When Ag3Al2LiSe8Sr2 (space group P2) is calculated with DFT-r2SCAN (remark: doubtful: it includes the strain energy of another functional's geometry), the energy of mixing from SrAg2AlSe4 and SrLi2AlSe4 in the I222 structure is -12.38 meV/atom.